First-principles data

PBEsol ΔSCF on r2SCAN+rVV10 geometries run on hydroxylated β-Ga2O3(010) surface with 5.8 terminal and 5.8 bridging OH groups per nm², surface Ga atom (bonded to 5 O, and to Cl of the adsorbate; 1.8 Å below the adsorbate-free surface's top heavy atom) beside reacted SiMe3Cl (split into C3H9Si (on O) and Cl (on Ga)), coverage = 0.73/nm2 (remark: its lab check passed, but had no case like this; its calibration, in a metal, may not carry over; other products may be lower) finished: BE(Ga 2p3/2) relative to E_vac of the surface prior to adsorption (single-line experimental calibration) = 1122.27 eV